formula	space group	method	hole conductivity effective mass (directional harmonic mean) [m_e]
Ca2YInSe5	No. 36	GGA-PBEsol	0.715